When the Hf vacancy at the I2 stacking fault on (0001) in hexagonal Hf (P6₃/mmc) is calculated with PBEsol on r²SCAN geometries (remark: not checked against measurements; the reference site may not be converged), the E_seg at the site nearest the fault plane, negative for binding is 0.051 eV and the ΔE_seg (most favorable site near the fault, negative = segregation favored) is -0.007 eV.
We ran r2SCAN on Hg on Zn's site at the intrinsic stacking fault on (111) in cubic SeZn (F4̄3m) (defect charge of 0) (remark: not checked against measurements) and found that its E_seg at the site nearest the fault plane, negative for binding is -0.012 eV and its change in fault energy per 1% of sites, estimated for a dilute random solid solution is 0.0 mJ/m².
When B in place of one Cu atom 1.2 Å below the Cu(110) surface (B relaxes off the site) is calculated with r²SCAN+rVV10 on rescaled rev-vdW-DF2 geometries (remark: the same calculation in rev-vdW-DF2 missed its lab check on pure metals; a whole plane shifted sideways, so it may depend on the slab's size; reference state: a whole plane shifted sideways, so it may depend on the slab's size), the segregation energy ΔE_seg referenced to a like site 3.7 Å beneath the surface (negative values favour this site) is -0.49 eV.
We ran r2SCAN on Al on Au's site at the top of the slip by 1/6[11-2] on (111) in cubic Au (Fm3̄m) (remark: not checked against measurements) and found that its E_seg at the site nearest the fault plane, negative for binding is -0.021 eV and its change in fault energy per 1% of sites, estimated for a dilute random solid solution is -2.5 mJ/m².
When a single W-for-Si substitution 0.6 Å under the mixed Co–Si termination of CoSi(100) is calculated with RPBE on rescaled rev-vdW-DF2 geometries (remark: the same calculation in rev-vdW-DF2 missed its lab check on pure metals), the segregation energy ΔE_seg referenced to a like site 4.4 Å beneath the surface (negative values favour this site) is -0.35 eV.
We ran rev-vdW-DF2 on the NiAl(100) slab with one C atom substituted at the Ni site 1.4 Å below its Al-terminated surface (C displaced from the lattice site after relaxation) (remark: this method missed its lab check on pure metals; reference state: run without spin, though it may be magnetic) and found that its segregation energy ΔE_seg referenced to a like site 4.3 Å beneath the surface (negative values favour this site) is -2.46 eV.
When Ca on Cd's site at the intrinsic stacking fault on (111) in cubic CdTe (F4̄3m) (defect charge of 0) is calculated with HSE06 on r²SCAN geometries (remark: not checked against measurements), the E_seg at the site nearest the fault plane, negative for binding is -0.039 eV.
When Ge in place of one Al atom in the top plane of the Al-terminated θ-CuAl2(001) surface is calculated with BEEF-vdW on rescaled rev-vdW-DF2 geometries (remark: the same calculation in rev-vdW-DF2 missed its lab check on pure metals; reference state: not fully relaxed; reference state: run without spin, though it may be magnetic), the segregation energy ΔE_seg referenced to a like site 4.7 Å beneath the surface (negative values favour this site) is -0.50 eV.